First-principles data

With PET-OMat-S (machine-learned potential), we obtain for CdPb$_2$Te$_3$ (Immm, orthorhombic) a shear modulus (Hill average) of 15.87 GPa, a Young's modulus (Hill average) of 41.96 GPa, a Poisson's ratio (Hill average) of 0.322, a longitudinal speed of sound in a polycrystal of 2.825 km/s, a transverse speed of sound in a polycrystal of 1.448 km/s and an elastic Debye temperature of 150.2 K.